- Mg₁₇GaAl₁₁ (Cm), (110) surface plane: RPBE adsorption energy of N by RPBE -0.61 eV
- Co₅Al₆ (Immm), (100) surface plane: RPBE adsorption energy of N by RPBE -0.63 eV
- kappa-phase Zr₉Mo₄B, (10-10) surface plane: RPBE adsorption energy of N by RPBE -2.80 eV
- Sc₅S₆ (C2/m): RPBE (remark: +1.16 eV on another face) adsorption energy of N by RPBE 0.84 eV